SiHCl on Ir(111)
functional: rev-vdW-DF2
smallest bond length between Si of the adsorbate and Ir of the surface: 2.33 Å
smallest bond length between Cl of the adsorbate and Ir of the surface: 2.54 Å
Si-H bond length of the adsorbed species: 1.49 Å
Si-Cl bond length of the adsorbed species: 2.21 Å